Calculations on an O atom (of a hydroxyl; neighbours Zn at 2.04 Å (which has 4 O), Zn at 2.09 Å (5 O), In at 2.15 Å (6 O); H at 0.987 Å; 0.99 Å from the defect) at interstitial H (charge +1; as a hydroxyl; nearest metals Zn at 2.4 Å, Zn at 2.5 Å, Zn at 2.6 Å, In at 2.7 Å and Zn at 2.9 Å) in amorphous InGaZnO4 with LAK on r2SCAN geometries (remark: such values missed their lab check; a learned potential made the glass; includes a lasting rearrangement of the glass) yield a C_Q(¹⁷O) of -5.41 MHz and an asymmetry parameter of the nuclear quadrupole interaction of 0.56.
Calculations on the dissociation of adsorbed CHCHCHCHCHO into adsorbed CHCHCHCCHO and H on Cu(111) with RPBE//rev-vdW-DF2 yield a forward activation barrier from the adsorbed reactant of 0.97 eV.
With ωB97M-V/SMD//B3LYP-D4, we obtain for Ge-H bond cleavage in GeH2(SiH3)-H (SiGe cluster model) by aqueous OH⁻ (1 M etchant, +3 explicit H2O, direct reaction, no adduct formed) (remark: this method missed its lab check; no saddle was found, so a constrained structure stands in for it) an electronic energy of the first transition state relative to the separated reactants (Ge-O forms and Ge-H breaks) of 69.9 kJ/mol.
Calculations on WF6 on mixed F/NH-terminated β-Si3N4(0001), 6.0 F and 6.0 NH per nm² (molecular adsorbate, areal density 0.67 nm⁻²) with r2SCAN+rVV10 yield a net Bader charge of the adsorbate of -0.01 e and a change in vacuum level on adsorption of -0.12 eV.
Calculations on the reaction Mo((CH3)3CNH)((CH3)3CN)(NH)* → Mo((CH3)3CN)2(NH)* + H* on Mo/N-terminated β-Mo2N(001) with RPBE//rev-vdW-DF2 yield a forward activation barrier from the adsorbed reactant of 1.14 eV.
With r2SCAN+rVV10//rev-vdW-DF2, we obtain for adsorbed SiH4 + adsorbed I → adsorbed SiH3 + adsorbed HI on Si-terminated NbSi2(10-12) (remark: not checked against measurements) a reaction energy for separately adsorbed reactants and products of 1.34 eV.
Calculations on Ge on Si's site next to interstitial Si in diamond cubic Si (Fd-3m) (charge -1, spin 1/2, about Cs symmetry, nucleus: Si with 4 Si at 2.34 to 2.36 Å, 5.05 Å from the atom with the most spin, mean of 2 alike) with HSE (remark: probably depends on the cell's size; sensitive to the k-mesh; the isotropic part lacks core polarization) yield a smallest-magnitude principal value of the ²⁹Si hyperfine tensor of -38.4 MHz, a median-magnitude eigenvalue of A(²⁹Si) of -38.6 MHz and a ²⁹Si principal hyperfine coupling constant of largest magnitude of -39.7 MHz.
Calculations on an O atom (bonded to 1 Ga and 3 Zn at 1.88 to 2.11 Å) in amorphous Ga-Zn-O with Ga:Zn = 1:5 (sample 2, generated by quenching, no defect introduced) with r²SCAN (remark: such values missed their lab check; a learned potential made the glass) yield a C_Q(¹⁷O) of 2.34 MHz and an asymmetry parameter of the nuclear quadrupole interaction of 0.74.
Calculations on the reaction [B(OH)3] + C6H8O7 ⇌ [B(C6H6O7)(OH)(H2O)] + H2O in aqueous solution (ligand, in any protonation state: citrate) with ωB97M-V/SMD//B3LYP-D4 with 12 explicit outer waters (remark: not checked against measurements, and ωB97M-V/SMD's mean absolute error on binding constants is 1.8 log units) yield a log_10 K (25 °C) of 0.7 and a standard Gibbs energy of reaction (Δ_rG°) at 25 °C of -3.8 kJ/mol.
Calculations on the reaction WCp2* + O* → W(Cp)* + cyclo[CH(O)CHCHCHCH]* on W(110) with harmonic transition-state theory on r2SCAN+rVV10//rev-vdW-DF2 (remark: the same calculation in rev-vdW-DF2 missed its lab check on barriers; the saddle is only one stage's, and another may be higher; DFT didn't follow the whole path) yield a log10 of the forward rate constant in site⁻¹ s⁻¹ at 200 °C and unit coverages of -14.6, a log10 of the forward rate constant in site⁻¹ s⁻¹ at 300 °C and unit coverages of -9.9, a log10 of the forward rate constant in site⁻¹ s⁻¹ at 400 °C and unit coverages of -6.5 and a log10 of the reverse rate constant in s⁻¹ at 300 °C, per site at unit coverages of 5.6.
Calculations on the reaction Cu(cyclo[CH2CH2CHCHCH2CHCHCH])(hfac)* → Cu(hfac)* + cyclo[CH2CH2CHCHCH2CHCHCH]* on Al-terminated θ-CuAl2(001) (hfac: hexafluoroacetylacetonate) with optB88-vdW//rev-vdW-DF2 (remark: the same calculation in rev-vdW-DF2 missed its lab check; a pose with a barely broken bond is lower; the saddle has no imaginary mode on a rigid slab; further bonds break past the saddle) yield a forward activation barrier from the adsorbed reactant of 1.14 eV.
With B2GP-PLYP-D3(BJ)//ωB97X-D3(BJ), we obtain for dissociative electron attachment to gas-phase BH2(CO) yielding H⁻ and BH(CO) (remark: not checked against measurements) a thermodynamic threshold energy at 0 K of 3.30 eV.
With ωB97M-V//ωB97X-D3(BJ), we obtain for the gas-phase dissociation Ru(CO)(CNMe) → Ru(CNMe) + CO (CNMe: methyl isocyanide) (remark: not checked against measurements; unsure, as CCSD(T) disagrees; a ground state's spin is unsure) a D_0 of 1.67 eV.
Calculations on C at the hcp Ru Σ7 (21-30)[0001] symmetric tilt GB (area per solute atom of 0.61 nm²) with GGA-PBEsol (remark: only its sign in r2SCAN was checked against measurements; the host has moments that may be an artifact) yield a change in ideal work of separation per segregant atom, Rice-Wang thermodynamic model, segregant remaining at its as-fractured site (negative if embrittling) of -0.02 eV.
With optB88-vdW//rev-vdW-DF2, we obtain for the reaction SiF3I* → SiF2I* + F* on Si-terminated C54-TiSi2(111) (remark: not checked against measurements) a reaction energy for separately adsorbed reactants and products of -0.32 eV.
With scalar-relativistic CCSD(T), we obtain for an isolated pair of neutral Se and Hg atoms (lowest electronic state found, relative to the separate atoms) (remark: not checked against measurements) a pair potential V(r) at r = 0.5 Å of 3240.2 eV, a pair potential V(r) at r = 0.6 Å of 1717.9 eV, a pair potential V(r) at r = 0.7 Å of 987.7 eV, a pair potential V(r) at r = 0.8 Å of 598.3 eV, a pair potential V(r) at r = 0.9 Å of 368.3 eV and a pair potential V(r) at r = 1 Å of 227.9 eV.
With ωB97M-V//ωB97X-D3(BJ), we obtain for the gas-phase dissociative ionization e⁻ + Mo(PhEt)2 → Mo(PhEt) + PhEt⁺ + 2 e⁻ (PhEt: ethylbenzene) (remark: not checked against measurements) a thermodynamic threshold energy at 0 K of 12.09 eV.
Calculations on a H interstitial defect in wurtzite GaN (net magnetization 1 μB (q = 0), 0 μB (q = -1)) with HISS + one-dimensional multiphonon theory with HSE06 coupling (remark: one charge is never the lowest (negative U); other routes probably dominate; such values missed their lab check badly, and real capture can be far faster) yield a hole capture cross section by direct multiphonon emission at room temperature for the defect in charge state -1 of 1.7e-22 cm².
Calculations on Cu self-diffusion along the coincidence interface of Cu(111) with two sheets of graphene (12:13 coincidence cell, 16.1° rotation, graphene strained -1.5% and -1.5%) with r2SCAN+rVV10 (remark: the same calculation in r2SCAN missed its lab check; an idealized interface) yield an E_a along [-101], with any defect formation energy included of 1.03 eV, an E_a along [1-21], with any defect formation energy included of 1.03 eV and an activation energy in the easiest direction minus the bulk value of -1.06 eV.
With HSE, we obtain for a vacancy of S in free-standing monolayer GaS (remark: such values missed their lab check) a (2+/+) thermodynamic transition level above the valence band edge of 0.00 eV, a (2+/+) thermodynamic transition level below the conduction band edge of 3.24 eV, a Fermi-level position of the +2/+1 charge-state transition, with the vacuum level as zero of -6.78 eV, a (+/0) thermodynamic transition level above the valence band edge of 0.48 eV, a (+/0) thermodynamic transition level below the conduction band edge of 2.76 eV and a Fermi-level position of the +1/0 charge-state transition, with the vacuum level as zero of -6.29 eV.
With r2SCAN+rVV10, we obtain for (Ca, Zr)-codoped w-AlN with Ca on 8.33% and Zr on 8.33% of cation sites (fully relaxed, single Al40Ca4Zr4N48 SQS) a piezoelectrically stiffened longitudinal sound velocity along the c axis of 9.53 km s⁻¹.
With r2SCAN+rVV10, we obtain for an inhibitor layer of (dimethylamino)trimethylsilane (bound by SiMe3(NMe2) + H* → SiC3H9* + C2H7N) on methylated a-SiO2 representing SiOCH, with surface densities of 2.8 nm⁻² for Si-CH3 and 1.4 nm⁻² for OH (A = 1.45 nm² per cell) (remark: this method missed its lab check on layers' densities and losses; another form might fill its gaps; one patch of a glass that a learned potential made; the slab may have a lower form) a saturation coverage θ_sat (filled until no sites remain or further molecules gain over 0.5 eV less than the first) of 0.7 molecules per nm².
Calculations on the gas-phase reaction HfCl3(NHtBu) → HfCl3(NH2) + Me2C=CH2 with ωB97M(2)//PBE0-D3(BJ) (remark: not checked against measurements) yield a ΔH‡ (298 K), one step of 269.9 kJ/mol.
Calculations on interstitial H inside the layer in free-standing monolayer 1T-ZrS2 with HSE (remark: depends on the cell's size; the same atoms are lower as another defect; not checked against measurements) yield a binding energy of the free neutral atom to the sheet (positive if bound) of 0.46 eV.
With RPBE//r2SCAN+rVV10, we obtain for an inhibitor layer of butanethiol (bound by BuSH → C4H9S* + ½ H2) on Co (0001), bare (A = 1.47 nm² per cell) (remark: r2SCAN+rVV10 missed its lab check on layers' densities and losses) a reaction energy per added molecule from 4.1 to 4.8 per nm² of -0.48 eV, a reaction energy per added molecule from 4.8 to 5.4 per nm² of -0.12 eV, a reaction energy per added molecule from 5.4 to 6.1 per nm² of 0.18 eV and a reaction energy per added molecule from 6.1 to 6.8 per nm² of 4.77 eV.
Calculations on tetragonal P42/nmc Hf0.5Zr0.5O2 with Sr substituting 3.12% of the cation sites and charge-compensating vacancies on 1.56% of the O sites (coherent with the (111) plane of the polar phase at -1% biaxial strain, in its own most stable orientation, one SQS supercell (Zr16Hf15SrO63)) with r²SCAN (remark: the same calculation in r2SCAN+rVV10 missed its lab check; the tetragonal cell is distorted, and is tetragonal only on average) yield a mean static dielectric constant at fixed strain of 36.6, an out-of-plane static permittivity at fixed strain, fourfold axis about 55° from the film normal of 32.1, a smallest principal component of the clamped static dielectric tensor of 24.9, a middle eigenvalue of the static dielectric tensor at fixed strain of 34.9 and a highest principal component of the static clamped-strain permittivity of 49.9.
Calculations on intermetallic SrZn5 (No. 62) (structure optimized with r2SCAN, axes chosen so that a > c > b) with r2SCAN+SOC + Boltzmann transport with a constant mean free path (remark: not checked against measurements) yield a three-axis-averaged transverse orbital Δρ/ρ(0) at Bℓ = 100 T nm (ℓ the mean free path) of 6.9 %, a three-axis-averaged transverse orbital Δρ/ρ(0) at Bℓ = 1000 T nm (ℓ the mean free path) of 120 %, a longitudinal orbital magnetoresistance Δρ/ρ at Bℓ = 100 T nm, averaged over three axes of 2.9 % and a longitudinal orbital magnetoresistance Δρ/ρ at Bℓ = 1000 T nm, averaged over three axes of 30 %.
Calculations on the Mg–S pair (neutral atoms, isolated) (lowest-energy state found, with respect to the isolated atoms) with scalar-relativistic Hartree-Fock (remark: not checked against measurements) yield a pair potential V(r) at r = 0.4 Å of 939.3 eV, a pair potential V(r) at r = 0.45 Å of 726.4 eV, a pair potential V(r) at r = 0.5 Å of 544.1 eV, a pair potential V(r) at r = 0.6 Å of 305.5 eV, a pair potential V(r) at r = 0.7 Å of 181.2 eV and a pair potential V(r) at r = 0.8 Å of 113.9 eV.
Calculations on B hopping between interstitial positions in Pt (No. 225) (p(B2H6) = p(H2) = 1 bar, assuming a dilute solution and no compound formation) with PBEsol + harmonic transition-state theory on rescaled r2SCAN geometries and vibrations (remark: the same calculation in r2SCAN missed its lab check on diffusivities; run without spin, though r2SCAN would give the crystal moments; beyond the dilute limit, so only a formal value) yield a log₁₀[Φ/(atoms m⁻¹ s⁻¹)] at 100 °C of 14.2, a log₁₀[Φ/(atoms m⁻¹ s⁻¹)] at 400 °C of 20.2 and a log₁₀[Φ/(atoms m⁻¹ s⁻¹)] at 800 °C of 23.2.
With r2SCAN ΔSCF, we obtain for an O atom (neighbours Zn at 1.96 Å (which has 4 O), Zn at 1.98 Å (4 O), Zn at 2.13 Å (4 O), In at 2.17 Å (5 O); 2.84 Å from the defect) at an O vacancy (charge 0; the missing O was bonded to 4 Zn; nearest metals Zn at 1.7 Å, Zn at 1.9 Å, Zn at 2.1 Å, Zn at 2.8 Å and Zn at 2.9 Å) in amorphous In-Zn-O with In:Zn = 1:5 (remark: not checked against measurements; a learned potential made the glass; it may ionize in a larger cell) an O 1s BE shift vs. mean O BE of the defect-free film of 0.16 eV.
Calculations on the first transition state in the aqueous cleavage of the Si-Si bond of Si(SiH3)(OH)2-SiH3 (a cluster model of silicon) by HO2⁻ (keeping its O-O bond) (3 further explicit waters, etchant at 1 mol/L, associative path; at this point: Si-O forms) with B3LYP-D4/C-PCM yield a length of the Si–Si bond to the leaving group of 2.348 angstrom, a magnitude of the imaginary frequency ν‡ of 80 cm-1, a r(Si–O, forming) of 2.361 angstrom and an angle between the incoming and leaving groups at the reaction center of 78 degrees.
Calculations on Rh(acac)2 on Rh(111) with 15.9 preadsorbed Si atoms per nm² (1.57 nm² cell, acac: acetylacetonate) with RPBE//rev-vdW-DF2 (remark: the same calculation in rev-vdW-DF2 missed its lab check on clean surfaces; it binds differently on the clean surface) yield a change in E_ads with respect to the pristine surface (positive = less strongly bound) of -1.54 eV.